Simulation summary

rhombohedral Sc$_{3}$GaAl$_{3}$N$_{7}$ (R3m), +1% [1$\bar{1}$00] uniaxial strain by r2SCAN => mean ε$_{trans}$ -0.218 %
IrCu4Ag (P3m1), +3% uniaxial strain along [11-20] by r2SCAN => mean ε$_{trans}$ -1.118 %